Simulation summary

Q: What does DFT-r2SCAN give for Ta2NiGe (No. 11)?
A: The volume per atom is 15.3 Å^3/atom.

Q: What does MACE-MPA-0 (machine-learned potential) give for Cu substituting for Pt in Pt2NiGa (P4/mmm) (1 in 16)?
A: The energy of substitution is 0.43 eV.

Task: estimate the DFT-r2SCAN result for a (001) slab of silver antimony sulfide (No. 13) (d_slab = 10.8 Å).
Answer: surface formation energy 0.19 J/m2

Q: What does DFT-r2SCAN give for Ti3NbSi2 (No. 42)?
A: The E_form is -0.72 eV/atom.

Q: What does DFT (LDA) give for a (100)-cut slab of Fe2Co3Ni2 (~8 Å thick, indexed on the ordered crystal's axes, outermost Fe replaced by Ru)?
A: The net spin moment is 1.48 μB/atom.

Q: What does DFT (LDA) give for a (010) slab of CdZn2Te3 (No. 44) (d_slab = 6.6 Å) (remark: doubtful: it includes the strain energy of another functional's geometry)?
A: The surface formation energy is 0.41 J/m2.

Q: What does r2SCAN+SOC give for a (10-11) slab of RuIr4 (No. 166) (d_slab = 9.3 Å)?
A: The electronic density of states near the Fermi level (within about 0.2 eV) is 1.114 states/eV per atom.

Task: estimate the DFT-PBEsol result for a (11-20) slab of MgZn2N2 (No. 164) (d_slab = 8.3 Å).
Answer: electron affinity 4.72 eV

Q: What does HSE12s give for a (110)-cut slab of nickel selenide (slab thickness of about 9 Å)?
A: The electron work function is 4.99 eV.

Task: estimate the optB88-vdW result for an isolated sheet of MoSSe (No. 160) (2 monolayers) (remark: doubtful).
Answer: electron affinity 3.98 eV

Task: estimate the DFT-HSE06 result for the (100) surface of BaPtSi3 (I4mm) (11.0 Å film) (remark: doubtful: it includes the strain energy of another functional's geometry).
Answer: surface formation energy 0.88 J/m2

Q: What does DFT-PBEsol give for a neutral O interstitial (O(i)) in Zn6SSe5 (No. 25) (24-atom cell, chemical potentials of the pure elements)?
A: The energy of formation is 0.01 eV.

Task: estimate the DFT-HSE06 result for a (100) slab of Ta4In (No. 12) (d_slab = 6.8 Å).
Answer: computed bandgap energy 0.00 eV

Task: estimate the rev-vdW-DF2 result for neutral antisite Al on the Ru sublattice (Al(Ru)) (next to 6 Al, 6 Ru and 2 Ta) in TaRu5Al4 (No. 2) (30 atoms per supercell).
Answer: electronic density of states near the Fermi level (within about 0.4 eV) 0.419 states/eV per atom

Q: What does DFT-r2SCAN give for Pb substituting for Pt (11-fold site) in Pt2Ge (P31m) (1 in 18)?
A: The electronic density of states near the Fermi level (within about 0.4 eV) is 0.224 states/eV per atom.

Task: estimate the PET-MAD-S 1.6 (machine-learned potential) result for YSc2In2N5 (No. 160).
Answer: E_form -1.25 eV/atom